Mg2C (Fm-3m), -3.6% uniaxial strain along [001], other dimensions held
functional: DFT-LDA
electron effective mass: 0.27 m_e

TiSiC<sub>2</sub> (P3m1, No. 156)
functional: SCAN
remark: doubtful
electron effective mass: 0.95 m_e

K<sub>4</sub>SnS<sub>4</sub> (P-43m, No. 215), +1.5% biaxial strain in the (001) plane
functional: PBEsol+D3(BJ)
electron effective mass: 0.44 m_e

Zn<sub>5</sub>S<sub>3</sub>SeTe (C222<sub>1</sub>, No. 20)
functional: vdW-DF-cx
electron effective mass: 0.13 m_e

SbNbO<sub>4</sub> (Cmmm, No. 65)
functional: GGA-PBE
remark: doubtful: the gap is so narrow that the bands may be inverted
electron effective mass: 0.21 m_e

La<sub>3</sub>AlO<sub>6</sub> (Pm, No. 6)
functional: GGA-PBEsol
remark: doubtful: it relaxed to a cell whose proportions differ from the given one's by over 8%
electron effective mass: 0.97 m_e

Cs<sub>2</sub>TaNbO<sub>6</sub> (Pmm2, No. 25)
functional: GGA-PBE
remark: doubtful
electron effective mass: 0.52 m_e

Ga<sub>2</sub>PAs (P3m1, No. 156)
functional: GGA-PBEsol
electron effective mass: 0.08 m_e

tetragonal barium titanate
functional: PBE+SOC
electron effective mass: 0.56 m_e
experimental value: electron mass 6.5 m_e (n-type)

Pb<sub>4</sub>S<sub>2</sub>SeTe (P2/m, No. 10)
functional: GGA-PBE
remark: doubtful
electron effective mass: 0.14 m_e

LuScTa<sub>2</sub>O<sub>8</sub> (P2, No. 3), -0.75% biaxial strain in the (001) plane
functional: GGA-PBEsol
electron effective mass: 1.54 m_e

Li<sub>2</sub>NiH<sub>4</sub> (I4/mmm, No. 139)
functional: GGA-PBE
electron effective mass: 0.42 m_e

Pb<sub>2</sub>TeS (P-4m2, No. 115)
functional: GGA-PBE
remark: doubtful: the gap is so narrow that the bands may be inverted
electron effective mass: 0.40 m_e

TlTcO4 (I41/a)
functional: DFT-LDA
electron effective mass: 0.83 m_e

CuTaS<sub>3</sub> (Pnma, No. 62), -1.5% uniaxial strain along [001]
functional: optB88-vdW
electron effective mass: 0.84 m_e

lanthanum orthoantimonate (Cmc2<sub>1</sub>, No. 36)
functional: DFT-LDA
electron effective mass: 0.55 m_e